Computed values

Compound; Symmetry; Case; Theory; Remark; Top optical phonon [cm-1]
CrCu3; Pm-3m; -; SevenNet-l3i5 (machine-learned potential); "not the ground state; without LO-TO splitting"; 220
Ga7P3As2Sb2; R3m, #160; sheared by +2.4% between the [11-20] and [0001] axes; r2SCAN meta-GGA; without LO-TO splitting; 365
CaMg5P4; P-3m1, #164; under biaxial strain of +1.6% in the (0001) plane; SevenNet-l3i5+D3(BJ) (machine-learned potential); without LO-TO splitting; 302
Cs2RbRhCl6; Fm-3m, #225; sheared by +1.5% between the [110] and [001] axes; r2SCAN meta-GGA; without LO-TO splitting; 323